DFT results

Formula & Symmetry & Method & Remark & Energy of mixing from Hf4Sn2SiGeO16 and Hf4Ti2SiGeO16 in the Pmmm structure [meV/atom] \\
\hline
Hf4TiSnSiGeO16 & Pmmm & MACE-MPA-0 (machine-learned potential) & doubtful: the cell and its end members may not have kept one structure & 11.79 \\